DFT results

compound	symmetry	theory	result
triclinic Ir2Cd3H12	P1, No. 1	r²SCAN	conduction-band effective mass 30° off the ac-plane normal 0.34 m₀; effective mass mn* for electrons 6° away from [011] 1.6 m₀; electron effective mass along a direction 16° from [100] 4.8 m₀
rhombohedral Rb2BiMg3F12	R-3m, No. 166	r²SCAN	in-plane electron effective mass m*ab 6.6 m₀; electron effective mass along [001] 4.0 m₀
triclinic Sr17Ge6N14	P-1, No. 2	r²SCAN	electron effective mass in a direction tilted 11 degrees from the perpendicular to the ab plane 0.19 m₀; effective mass mn* for electrons 19° away from [110] 0.22 m₀; electron effective mass along a direction 11° from [100] 0.24 m₀
monoclinic Na2CeMgS4	P2/m, No. 10	r²SCAN	me* along b 11 m₀
Li2TeCl6	P-31m	r²SCAN+rVV10	in-plane electron effective mass m*ab 1.4 m₀; electron effective mass along [001] 2.5 m₀
triclinic TaTeO5	P1, No. 1	r²SCAN	electron effective mass me* (20° off the b-axis) 0.84 m₀; effective mass mn* for electrons 17° away from [11−1] 1.2 m₀; effective mass mn* for electrons 15° away from [101] 1.8 m₀
CsH3P2O6	P-1	r²SCAN	effective mass mn* for electrons 15° away from [1−11] 1.1 m₀; effective mass mn* for electrons 11° away from [110] 1.8 m₀; effective mass mn* for electrons 5° away from [1−1−1] 2.4 m₀
monoclinic K3La2NdO6	C2/m, No. 12	r²SCAN	conduction-band effective mass normal to the (001) plane 0.69 m₀; me* along b 0.87 m₀; electron effective mass along a 0.87 m₀
triclinic C12H10Dy2O16	P-1, No. 2	r²SCAN+rVV10	effective mass mn* for electrons 13° away from [10−1] 3.2 m₀; effective mass mn* for electrons 15° away from [101] 9.1 m₀; conduction-band effective mass 11° off the ac-plane normal 22 m₀
monoclinic Cd2PdCl8	C2/m, No. 12	r²SCAN+rVV10	me* along b 5.0 m₀; effective mass mn* for electrons 20° away from [101] 13 m₀; effective mass mn* for electrons 18° away from [10−1] 27 m₀
orthorhombic RbC3O3N7	Pca21, No. 29	r²SCAN	electron effective mass along [001] 6.8 m₀; electron effective mass along a 9.3 m₀
monoclinic Cs6Au2Br3Cl	C2/m, No. 12	r²SCAN+rVV10	me* along b 0.54 m₀; conduction-band effective mass normal to the (001) plane 0.61 m₀; electron effective mass along a 0.88 m₀
monoclinic La4N2S3	C2/c, No. 15	r²SCAN	effective mass mn* for electrons 9° away from [101] 0.77 m₀; effective mass mn* for electrons 28° away from [10−1] 0.85 m₀; me* along b 3.8 m₀
monoclinic AgPdBr4	C2/c, No. 15	r²SCAN+rVV10	me* along b 1.2 m₀; electron effective mass me* at 3° from c 3.5 m₀; CB effective mass me* at 3° from the a* direction 13 m₀
YHfIrO6	P-31c	r²SCAN	in-plane electron effective mass m*ab 3.6 m₀
orthorhombic K2Na3TlO4	Pnnm, No. 58	r²SCAN	electron effective mass along [001] 0.41 m₀; me* along b 0.45 m₀; electron effective mass along a 0.46 m₀